First-principles data

Task: estimate the r2SCAN+U+rVV10 result for N$_2$H$_8$VF$_5$ [#62].
Answer: calculated bandgap 2.03 eV

Q: What does HSE06 give for MnN$_2$H$_6$Cl$_2$ [#12]?
A: The calculated bandgap is 4.76 eV.

Task: estimate the HSE06 result for TcLi$_6$O$_6$ [#2].
Answer: calculated bandgap 1.34 eV

Q: What does HSE06 give for C$_{24}$H$_{24}$FeN$_6$O$_2$S$_2$ [#2]?
A: The calculated bandgap is 2.22 eV.

Q: What does HSE06 give for Ag$_7$S$_2$BrCl$_2$ [#44]?
A: The calculated bandgap is 1.58 eV.

Q: What does GW (G₀W₀@r2SCAN) give for IrAsSe [#29]?
A: The calculated bandgap is 1.76 eV.

Q: What does HSE06 give for AgS2O6Cl2 [P-1]?
A: The calculated bandgap is 2.12 eV.

Task: estimate the HSE06 result for GaN$_5$O$_{14}$ [#82].
Answer: calculated bandgap 3.83 eV

Q: What does r2SCAN+rVV10 give for C7H4BClF3KO [P21/c]?
A: The calculated bandgap is 2.97 eV.

Q: What does HSE06 give for MgRbBr$_3$ [#194]?
A: The calculated bandgap is 5.23 eV.

Q: What does HSE06 give for URbCs$_2$Br$_8$ [#10]?
A: The calculated bandgap is 1.21 eV.

Task: estimate the HSE06 result for Sb$_3$O$_{13}$P$_3$ [#11].
Answer: calculated bandgap 2.45 eV

Task: estimate the r2SCAN+U+rVV10 result for V$_2$AtBr$_5$ [#5].
Answer: calculated bandgap 1.01 eV

Task: estimate the HSE06 result for Pu$_2$SrH$_8$ [#12].
Answer: calculated bandgap 2.51 eV

Q: What does r2SCAN+U+rVV10 give for InMnCaCl$_5$ [#15]?
A: The calculated bandgap is 3.79 eV.

Task: estimate the r2SCAN+rVV10 result for RbSrIrCl6 [P312].
Answer: calculated bandgap 2.53 eV